formula & case & method & remark & result \\
\hline
antiparallel bilayer of MgCl2 on H-MoTe2 in AbA CbA stacking & stacking listed bottom to top, anions in uppercase, layers strained to a common in-plane lattice constant & optB86b-vdW & not checked against measurements; sensitive to the choice of valence shells & stacking energy relative to AbA BaC 6.17 meV per unit cell; interlayer distance between facing atomic planes 3.449 angstrom \\
antiparallel bilayer of PtS2 on H-MoTe2 in AbA CbA stacking & stacking listed bottom to top, anions in uppercase, layers strained to a common in-plane lattice constant & LDA & not checked against measurements & stacking energy relative to AbA BaC 11.94 meV per unit cell; interlayer distance between facing atomic planes 2.890 angstrom; change in electrostatic potential from the bottom vacuum to the top vacuum -451.2 mV; interlayer C-mode frequency (rigid-layer approximation) 21.9 cm-1; layer-breathing phonon frequency with the layers treated as rigid 23.7 cm-1 \\